| Compound | Case | Theory | Remark | Lowest-formation-energy charge state across the whole amorphous InGaZnO4 band gap [e] |
|---|---|---|---|---|
| interstitial H near the interface of amorphous HfO2 on amorphous InGaZnO4 | 6.8 Å into the amorphous InGaZnO4 from interface 1, bonded to 1 O at charge +1, bonded to 1 O at charge -1 | HISS | one site in one model; shallow levels aren't counted | 1 |